Calculated properties

According to B1WC, Na2HgSiS3Se (Cm, No. 8) has a calculated band-gap energy of 2.03 eV.
At the PBEsol level, ZrNbCSi (P-3m1, No. 164) (cell parameters taken from ZrNbCGe) shows a calculated band-gap energy of 0.00 eV.
At the r²SCAN+SOC level, Hg2SnPbP4 (I-4, No. 82) shows a calculated band-gap energy of 0.00 eV.
At the HSE06 level, Ba2GeSe4 (Ama2, No. 40) shows a calculated band-gap energy of 2.84 eV.
According to B3LYP+SOC, MgPb4Se5 (R3m) has a calculated band-gap energy of 1.44 eV.
According to HSE06, Pt3CuAl2 (P4/mmm, No. 123) has a calculated band-gap energy of 0.00 eV.
At the LDA level, Sr2SbH (P4/nmm) (on the lattice of Ca2SbH) shows a calculated band-gap energy of 0.45 eV.
At the HSE06 level, In3Al2P2Sb3 (R3m, No. 160) (cell parameters taken from In3Ga2P2Sb3) shows a calculated band-gap energy of 0.29 eV.
At the HSE06 level, Mg2NbN3 (C2/c, No. 15) shows a calculated band-gap energy of 2.37 eV.
According to DD-PBE0, brownmillerite Sr2In2O5 (-2.4% (100) biaxial strain) has a calculated band-gap energy of 2.99 eV.
According to HSE03+SOC, ZrZnAl2 (Cmmm, No. 65) has a calculated band-gap energy of 0.00 eV.
At the LAK level, As3O4I (P4/mmm, No. 123) shows a calculated band-gap energy of 0.00 eV.
At the PBEsol level, SrCaF4 (P4/mmm, No. 123) shows a calculated band-gap energy of 6.90 eV.
At the LDA level, Mg2CdZnO4 (R3m, No. 160) (uniaxial strain ε = +2% along [0001]) shows a calculated band-gap energy of 1.35 eV.
According to HSE06, chalcopyrite LiInSe2 (I-42d, No. 122) has a calculated band-gap energy of 2.59 eV. As measured, LiInSe2 (Pna21) has a band gap of 2.86 eV.
At the r²SCAN level, NaAl2S3I (Cm) (-0.75% biaxial strain in the (001) plane) shows a calculated band-gap energy of 2.96 eV.